Computed values

AlScMgO4 in R3m, #160 / MACE-MPA-0 (machine-learned potential) / formation energy: -3.24 eV per atom
CaMgSi3 in Pmn21 / HSE06 (remark: doubtful: it includes the strain energy of another functional's geometry) / formation energy: -0.07 eV per atom
Hf3WSe8 in P-6m2, #187 / rSCAN (remark: doubtful: it includes the strain energy of another functional's geometry) / formation energy: -1.12 eV per atom
ZnHf2N in R-3m, #166 / r2SCAN / formation energy: -1.05 eV per atom
potassium chromite in Cmcm, #63 / r2SCAN / formation energy: -2.15 eV per atom
BaOs2O6 in P-31m / r2SCAN / formation energy: -1.58 eV per atom
LiCo2GaSe4 in I-42m / WC (remark: doubtful: it includes the strain energy of another functional's geometry) / formation energy: -0.34 eV per atom
Ni2Ru3 in Cmmm, #65 / r2SCAN / formation energy: 0.18 eV per atom
AlInBaGe2 in P3m1, #156 / rMS-RPBEl / formation energy: -0.34 eV per atom
Al10TiW in P312, #149 / HSE06 / formation energy: -0.19 eV per atom
Pt2CaBP in I4mm, #107 / r2SCAN+rVV10 / formation energy: -0.70 eV per atom
Ga2B2AsPSb2 in C2, #5 / r2SCAN / formation energy: -0.01 eV per atom